r2SCAN meta-GGA gives triclinic Ba4Si2Se3S5 (P1, no. 1) an electron effective mass of 0.66 m_e.